DFT results

| compound | symmetry | case | experiment | method | remark | result |
|---|---|---|---|---|---|---|
| ordered Na0.75Li0.25Ge | #62 | - | - | PET-OMat-S+D3(BJ) (machine-learned potential) | - | heat of formation -0.22 eV/atom |
| Ga2TeSe | P-6m2 | - | - | r2SCAN+rVV10 | - | harmonic mean of the directional hole effective masses 0.160 m₀ |
| In2CoNiBi2 | R3m | +1.5% uniaxial strain along [0001] | - | DFT-PBEsol | - | N(E) within ~0.2 eV of E_F 0.706 states/eV per atom; strain energy 0.572 meV/atom; σ_uniaxial (tensile > 0) 0.558 GPa |
| GeBi2Te4 | - | ultrathin sheet | - | DFT-PBEsol | - | lowest q = 0 optical phonon frequency ν_opt (minus sign if imaginary) 29.43 1/cm |
| LaAgCoGe2 | I-4m2 | - | - | PET-OMat-S (machine-learned potential) | without LO-TO splitting | highest phonon wavenumber at q = 0 (without LO–TO splitting) 218 1/cm |
| GaAlO3 | Cm | -3% biaxial strain in the (001) plane | - | DFT-PBE | - | harmonic mean of the directional hole effective masses 2.708 m₀; strain energy 20.16 meV/atom; direction-averaged in-plane stress σ_ip (positive for tension) -9.948 GPa |
| W3S4Se2 | - | sheet, +3% uniaxial strain along a shortest lattice vector, other dimensions held | - | PET-OMAD-S (machine-learned potential) | - | strain energy 11.21 meV/atom; uniaxial stress (tension positive) 3.952 N/m |
| Mo3SnS8 | #187 | - | - | DFT-r2SCAN | - | computed direct gap E_g,dir 1.427 eV |
| HfNbO4 | P-4m2 | - | - | DFT-PBEsol | - | volume per atom 10.5 Å^3/atom |
| LaSnPb2 | P4/mmm | - | - | DFT-PBEsol | - | heat of formation -0.54 eV/atom |
| InS | - | sheet | - | PBE+D4 | - | conduction band minimum below the vacuum level 4.76 eV |
| Ga2Se2Te | - | ultrathin sheet | - | DFT-PBEsol | doubtful | work function 5.01 eV |
| ordered Al0.5Ga0.5N | #156 | - | - | GW (G₀W₀@PBEsol) | - | computed band gap E_g 4.08 eV |
| PdAs2O6 | P-31m | - | - | DFT-PBE | - | N(E) within ~0.2 eV of E_F 0.461 states/eV per atom |
| SnO2 | C2 | +2% biaxial strain in the (001) plane, other dimensions held | unstrained SnO2 (P42/mnm): electron mass 0.3 m_e (density-of-states) | DFT-PBEsol | - | average electron effective mass 0.55 m₀ |
| CSi7 | Pmm2 | - | - | SevenNet-l3i5 (machine-learned potential) | - | bulk modulus B 94 GPa |